Computed values

crystal  system  theory  remark  bond length Ga-H [Å]  shortest bond length Ga-O [Å]  longest bond length Ga-O [Å]
bare β-Ga2O3(010)  surface Ga atom (bonded to H and 3 O; level with the adsorbate-free surface's top heavy atom) beside reacted SiH(NMe2)3 (split into C4H12N2Si (on Ga and O), H (on Ga) and C2H6N (on Ga)), coverage 0.73 per nm²  r²SCAN+rVV10  the surface is metastable, as it has a lower form; other products may be lower  1.54  1.78  1.94